First-principles data

Compound	Space group	Theory	ρ [g/cm3]	ΔE vs. competing phases [meV per atom]	Cohesive energy Ec [eV/atom]
NaTl4In5Se10	I4/m	r2SCAN+rVV10	6.70	11	3.25